When Ca2Al4SeS7 in Pm, no. 6 is calculated with TPSS (remark: doubtful: it includes the strain energy of another functional's geometry), the formation energy per atom is -1.45 eV per atom. When D022 TiAl3 is calculated with rMS-RPBEl, the formation energy per atom is -0.39 eV per atom. In experiments on it, the formation enthalpy is -145.2 kJ/mol (from fcc Al and alpha-Ti).